Simulation summary

transition-state theory on r2SCAN+rVV10 predicts that the reaction BuPO3H2 → O2P(OH)Bu* + H* (by O-H scission; BuPO3H2 = butylphosphonic acid) on OH-terminated amorphous Ta₂O₅ (4.7 OH nm⁻²) (10 Pa gas pressure, 1.27 nm² cell) (remark: this method missed its lab check on sticking probabilities; one patch of a glass that a learned potential made; the product can fall back, so it assumes a further step that takes 1 s; the slab has a lower form; with estimated vibrations) has a log10(net TOF / s⁻¹) at 150 °C, without competing reactions of -3.4, a log10(net TOF / s⁻¹) at 250 °C, without competing reactions of -2.7, a log10(net TOF / s⁻¹) at 350 °C, without competing reactions of -2.2 and a log10(net TOF / s⁻¹) at 450 °C, without competing reactions of -3.1.
scalar-relativistic Hartree-Fock predicts that the sodium–chlorine neutral-atom pair in isolation (lowest electronic state found, relative to the separated-atom limit) (remark: not checked against measurements) has an interatomic potential at 0.9 Å of 70.35 eV, an interatomic potential at 1 Å of 48.36 eV, an interatomic potential at 1.1 Å of 34.45 eV, an interatomic potential at 1.2 Å of 24.87 eV, an interatomic potential at 1.3 Å of 17.48 eV and an interatomic potential at 1.4 Å of 11.57 eV.
r2SCAN+rVV10 gives a freestanding (100)-oriented tetragonal Hf₀.₅Zr₀.₅O₂ (P42/nmc) thin film with a thickness of 8 cation layers (cations ordered in alternating Hf and Zr planes, 4 H₂O added to each face of the 37 Å² surface cell, Miller indices for a 3.6 × 3.6 × 5.2 Å cell) (remark: this method missed its lab check; rough, as the bare film leaves this phase) a ΔE per adsorbed H₂O with respect to the clean film (negative when adsorption is favored) of -1.222 eV.
r²SCAN predicts that P₇Pd₉Zr₅ (space group Amm2) (r2SCAN-relaxed structure, a < c < b) has an a-axis ρ₀λ figure of merit in the constant-mean-free-path approximation of 51.7 ×10⁻¹⁶ Ω m², a resistivity–mean free path product for transport along b, constant-λ approximation of 78.5 ×10⁻¹⁶ Ω m², a ρλ along the c axis at constant λ of 43.3 ×10⁻¹⁶ Ω m² and a ρ0λ from the directionally averaged conductivity in the constant-mean-free-path approximation of 54.4 ×10⁻¹⁶ Ω m².
r²SCAN gives cubic rocksalt (B1) AlN with 50% indium substitution on the cation sublattice (relaxed lattice parameters and positions (zero stress), one Al₂₄In₂₄N₄₈ SQS, no configurational averaging) (remark: not checked against measurements) an a lattice parameter of 4.410 Å.
PBEsol (partly with r2SCAN force constants) + T-matrix predicts that carbon substituting for nitrogen (C_N) in wurtzite AlN (charge-neutral, 1 unpaired spin) (remark: not checked against measurements; leaves out scattering by the defect's spin or reorientation; from a small supercell, whose images affect the defect strongly; rough, as a distortion around the defect is nearly unstable; the force constants are rough; sensitive to a small gap between the defect's levels) has a resonance frequency for phonon scattering of 1.5 THz.
r2SCAN+rVV10//rev-vdW-DF2 gives CHCCH* → CHCC* + H* on the Mo/Si-terminated (110) surface of tetragonal MoSi₂ (remark: the same calculation in rev-vdW-DF2 missed its lab check; a much lower path may exist) an ETS − EIS, with the adsorbed reactant as initial state of 1.68 eV.
LAK on r2SCAN geometries predicts that Si3Ge (P-4m2) with Bi on 6.25% of the Ge sites (7.5×10²⁰ cm⁻³) (ordered alloy, periodic array of neutral dopants, at the undoped r2SCAN lattice, no spin-orbit coupling) (remark: the same calculation in HSE06 missed its lab check) has an optical effective mass of the undoped host in the rigid-band approximation at the same electron concentration of 0.456 mₑ and an unscreened intraband plasma energy ħω_p of the dopant-free host with the Fermi level rigidly shifted to the same electron density of 1.51 eV.
r2SCAN-D4//ωB97X-D3(BJ) gives the SnCl + F⁻ channel of DEA to gaseous SnFCl (remark: not checked against measurements) a thermodynamic threshold energy at 0 K of 1.83 eV.
RPBE//r2SCAN+rVV10 predicts that the reaction Cl(g) → Cl(surface) on Mo(110) with 7.2 Cl atoms per nm² coadsorbed with a pre-existing (2×1) half monolayer of O in three-fold hollow sites (1.12 nm² supercell) (remark: r2SCAN+rVV10 missed its lab check; a rebuilt layer, which a real surface needn't reach) has a mean differential reaction energy over the range from zero to this coverage of -2.56 eV.
r2SCAN+rVV10 predicts that the etch step (*O)Si(CH3)3 + HBr(g) → (*O)SiBr(CH3)2 + CH4(g) (HBr replacing CH3) on methyl-capped low-cristobalite SiO₂(101) with 2.4 trimethylsiloxyl groups and 2.4 OH per nm² (1.63 nm² supercell) (remark: not checked against measurements) has an energy of adsorption before the reaction step (negative if bound) of -0.34 eV, a ΔE_rxn (separated reactants → separated products) of -1.12 eV, a ΔE (separated reactants → separated products, best site) of -1.25 eV, an energy of the adsorbed products relative to the separated reactants, before desorption of -1.34 eV and a desorption energy of the gaseous reaction product of 0.21 eV.
DD-PBE0 predicts that O_i defect in amorphous In-Ga-Zn oxide, cation ratio In:Ga:Zn = 1:4:1 (at a site where it rests at charge 0 as a peroxide ion, with O bonded to Zn at 1.96 Å, Ga at 2.08 Å, and O bonded to Ga at 1.88 Å, Zn at 2.08 Å, Fermi level at the conduction band minimum, against ½O2) (remark: a learned potential made the glass; not checked against measurements, and a related check on crystals missed; one site in one model) has an E_f (q = 0) of 0.69 eV and an E_f (q = -2) of -1.90 eV.
r2SCAN molecular dynamics predicts that a recoil event initiated on the carbon sublattice of C (space group Fd3̄m) (PKA coordinated by 4 C, 184-atom supercell, 0 K, recoil direction [-0.04 -0.73 1], 35° from the direction to a bonded neighbor, impact parameter 0.4 Å with the C atom 2.5 Å ahead, single trajectory, PKA energy 27.1 eV) has a kinetic energy of the primary knock-on atom at 2.16 fs of 22.36 eV, a kinetic energy of the primary knock-on atom at 3.25 fs of 17.32 eV, a kinetic energy of the primary knock-on atom at 5.04 fs of 11.53 eV, a kinetic energy of the primary knock-on atom at 7.22 fs of 8.52 eV, a kinetic energy of the primary knock-on atom at 10.78 fs of 3.36 eV and a kinetic energy of the primary knock-on atom at 15.83 fs of 0.77 eV.
scalar-relativistic r2SCAN gives the lanthanum–gold neutral-atom pair in isolation (lowest electronic state found, unrestricted calculation) a twice the total spin projection (2S_z) at 0.9 Å of 2, a twice the total spin projection (2S_z) at 1 Å of 2, a twice the total spin projection (2S_z) at 1.1 Å of 2, a twice the total spin projection (2S_z) at 1.2 Å of 2, a twice the total spin projection (2S_z) at 1.3 Å of 2 and a twice the total spin projection (2S_z) at 1.4 Å of 2.
PBE0-D3(BJ)//ωB97X-D3(BJ) predicts that the gas-phase dissociative ionization e⁻ + Sn(tBu)(NMe2)2 → Sn(NMe2)2⁺ + tBu + 2 e⁻ (remark: not checked against measurements) has a thermodynamic threshold energy at 0 K of 7.50 eV.
rev-vdW-DF2 predicts that Al(acetylacetonato)(CH₃)₂ on a (101̄5)-oriented Ru substrate (acac: acetylacetonate) (remark: this method missed its lab check on binding energies; some starts fell apart, so it may be short-lived) has a ΔG of adsorption at 200 °C and a pressure of 10 Pa, harmonic adsorbate model of -1.36 eV, a ΔG of adsorption at 300 °C and a pressure of 10 Pa, harmonic adsorbate model of -1.03 eV and a ΔG of adsorption at 400 °C and a pressure of 10 Pa, harmonic adsorbate model of -0.70 eV.
r²SCAN predicts that an O atom (bonded to 1 In and 2 Ga at 1.84 to 2.14 Å) in amorphous InGaZnO4 (cooled at 270 K/ps) (defect-free, quenched sample 7) (remark: such values missed their lab check; a learned potential made the glass) has a ¹⁷O QCC (C_Q) of 5.69 MHz and a ηQ of 0.22.
r²SCAN predicts that the NbOI₂-type NbOBr₂ monolayer (nonpolar phase at the polar phase's lattice constants, under +2% biaxial strain) (remark: not checked against measurements) has an energy relative to the polar phase of 182.80 meV per 8-atom cell.
r2SCAN+rVV10 predicts that wz-AlN with a cation-site Nd concentration of 4.17% (relaxed lattice parameters and positions (zero stress), one Al₄₆Nd₂N₄₈ SQS, no configurational averaging) (remark: this method missed its lab check) has a squared thickness-mode coupling factor k_t² of 6.8 %.
ωB97M-V//ωB97X-D3(BJ) predicts that dissociative ionization of gaseous NbF₅(NH₃) to NbF₅⁺ + NH₃ + 2e⁻ by electron impact (remark: not checked against measurements) has a thermodynamic threshold energy at 0 K of 14.41 eV.
DD-r2SCAN predicts that S on O's site in MgO (space group Fm-3m) (net spin 1 μB at charge +1 and 0 μB at charge 0) (remark: from an extrapolated curve; such barriers missed their lab check, and real ones can be far lower) has a classical barrier for hole capture at charge state 0 (configuration-coordinate diagram) of 0.06 eV.
ωB97M-V//ωB97X-D3(BJ) predicts that the gas-phase dissociative ionization e⁻ + SiMe4 → SiMe3 + CH3⁺ + 2 e⁻ (remark: not checked against measurements) has a thermodynamic threshold energy at 0 K of 13.76 eV.
transition-state theory on optB88-vdW//r2SCAN+rVV10 predicts that the reaction O-H* + Hf(OtBu)4 → O-Hf(OtBu)3* + tBuOH (Hf(OtBu)4 = tetrakis(tert-butoxo)hafnium) at a full inhibitor layer of acetylacetone (enol) (bound by Hacac + OH* → C5H7O2* + H2O; 3.3 per nm²), less one molecule per cell, on amorphous HfO2 with 6.7 OH per nm² (1.19 nm² cell, gas at 10 Pa) (remark: not checked against measurements; a surface atom is drawn up, over an unknown barrier; an unconfirmed saddle; one patch of a glass that a learned potential made; with estimated vibrations) has a log10 of the backward rate constant (s⁻¹) at 250 °C of 9.8 and a log10 of the reactive sticking coefficient at 250 °C of -17.6.
optB88-vdW//r2SCAN+rVV10 gives the reaction O-H* + Mo(PhEt)2 → O-Mo(PhEt)(PhEt·H)* (Mo(PhEt)2 = bis(ethylbenzene)molybdenum) at a full inhibitor layer of ethanol (bound by EtOH + OH* → C2H5O* + H2O; 5.4 per nm²) on amorphous Al2O3 with 7.2 OH per nm² (1.11 nm² cell) (remark: not checked against measurements; a spectator ligand has slipped on or left its metal; crowded by its periodic images; from a constrained structure, not a true saddle; one patch of a glass that a learned potential made; the slab has a lower form) an energy barrier with respect to the adsorbed state of 3.38 eV.
r²SCAN predicts that the fluorine-on-oxygen substitutional defect in amorphous indium-gallium-zinc oxide (In:Ga:Zn molar ratio of 2:1:1) (on O site, pre-defect bond distances to Ga/In/In = 1.87/2.10/2.25 Å, EC − EF = 0, w.r.t. ½F₂ and ½O₂) (remark: a learned potential made the glass; not checked against measurements; one site in one model) has an E_f (q = +1) of -1.31 eV.
r²SCAN predicts that the oxygen-oxygen pair (Oᵢ–Oᵢ) in bixbyite In₂O₃ (space group Ia3̄) (most stable geometry for each charge state) (remark: not checked against measurements) has a minimum eigenvalue of the elastic dipole tensor P(q = -2), electron chemical potential at the VBM (positive for a defect that expands the host) of 16.0 eV, a middle principal elastic dipole moment at charge -2, Fermi level at VBM (sign convention: positive expands the crystal) of 19.1 eV and a most positive principal value of the elastic dipole tensor for charge state -2, Fermi level pinned at the VBM (positive for an expansive defect) of 20.3 eV.
r2SCAN+rVV10 gives a Pca2_1 ZrO₂ (100) slab in vacuum (6 cation layers) (polar axis along [001], (1×2) surface cell, no adsorbates) (remark: the same calculation in HSE06 missed its lab check; the k-mesh can miss a band edge) a bulk-referenced ionization potential (average of the two surfaces) of 7.78 eV.
optB88-vdW//r2SCAN+rVV10 gives the reaction triazole → C2H2N3* + H* (by N-H scission, on the surface's metal atoms; triazole = 1,2,4-triazole) on bare TiN(100) (1.16 nm² cell) (remark: not checked against measurements) an energy of the adsorbed products relative to the separated reactants of -1.67 eV.
HSE06 (relaxed in HSE06) gives H_i defect in amorphous Ga-Zn oxide, cation ratio Ga:Zn = 2:1 (structure 6, 168 atoms per cell, EF = EC, μ = ½E(H₂)) (remark: a learned potential made the glass; not checked against measurements; includes a lasting rearrangement of the glass) a formation energy of a hydroxyl with two nearby trapped electrons at the most stable site in charge state -1 of 0.04 eV.
r2SCAN+rVV10 predicts that polar orthorhombic Pca2₁ ZrO₂ with Y on an Zr site paired with a vacant O site at the 180° domain wall on (010) (same sign of tetragonal distortion in both domains, no polar-layer offset, defect of charge +1 at fractional coordinates (0, 0, 0) and (-0.25, -0.25, 0.25) of the paraelectric parent, 3-coordinated oxygen site, wall area 54 Å² per defect) (remark: not checked against measurements; the wall slides freely from some places; uncorrected for its images' field, which can attract the wall) has a defect binding energy at the domain wall, where positive values favour binding of 1.080 eV.
scalar-relativistic Hartree-Fock predicts that a pair of neutral P atoms in vacuum (lowest electronic state found, relative to the separated-atom limit) (remark: not checked against measurements) has an interatomic potential at 0.9 Å of 94.89 eV, an interatomic potential at 1 Å of 64.61 eV, an interatomic potential at 1.1 Å of 42.75 eV, an interatomic potential at 1.2 Å of 26.75 eV, an interatomic potential at 1.3 Å of 15.52 eV and an interatomic potential at 1.4 Å of 8.019 eV.
r²SCAN predicts that a Ga atom (bonded to 5 O; to 4 O without the defect; 3.48 Å from the defect) at interstitial H (charge +1; as a hydroxyl; nearest metals Zn at 2.5 Å, In at 2.5 Å, Ga at 2.5 Å, Zn at 2.6 Å and In at 2.7 Å) in a-InGaZnO (In:Ga:Zn = 1:3:2) (remark: not checked against measurements; a learned potential made the glass; without the cell's charged background, about 0.2 eV higher per unit of positive charge; with the core hole its sign may differ) has an initial-state chemical shift of the Ga 1s binding energy from its mean in the defect-free film of 0.13 eV and an initial-state gallium 1s core-electron binding energy minus that of the same atom without the defect of -0.20 eV.